Task: estimate the r2SCAN result for monoclinic sodium bismuth magnesium oxide Na3BiMg2O6 (C2/m, #12).
Answer: mean phonon frequency (Na) 219 cm-1, mean phonon frequency (Bi) 164 cm-1, mean phonon frequency (Mg) 316 cm-1 and mean phonon frequency (O) 407 cm-1

Task: estimate the r2SCAN+U and PBEsol+U result for orthorhombic manganese tin oxide MnSnO4 (Cmmm, #65).
Answer: electronic permittivity 7.32, ionic permittivity 9.81, refractive index 2.71, birefringence 0.456, reflectance below the gap 0.212 and electronic polarisability 10.4 Å³ per formula unit